Calculations on Ga2V4CN (P-3m1) with r²SCAN yield a crystal density of 6.59 g/cm³, an energy relative to the most stable decomposition products of 5 meV per atom, a cohesion energy of 5.32 eV per atom and a N(EF) of 0.56 per eV per atom. Calculations on Sn2Rh2Hf (Pmmn) with r²SCAN yield a V/N of 19.4 A^3/atom. With r²SCAN, we obtain for Zn3MgTe4 (P-43m) a K0 of 46 GPa. Calculations on ZnAlPSe (R3m) with r²SCAN yield a K0 of 77 GPa. With r²SCAN, we obtain for Zn3Y2 (Cmmm) a V/N of 21.1 A^3/atom. Calculations on scandium aluminate perovskite (Pnma) with r²SCAN yield an enthalpy of formation of -3.58 eV per atom. Calculations on a (0 1 0) slab of Nb5B6 (Cmmm) with the study of adsorption in HSE06+D4 (starting from r2SCAN's structures) (remark: on one of two sides that nearly tie) yield an adsorption energy of hydrogen from HSE06 with the D4 dispersion correction of -1.36 eV. With r²SCAN, we obtain for a (1 0 1) slab of Cd2KGe2 (I4/mmm) a surface energy of 0.53 J m⁻².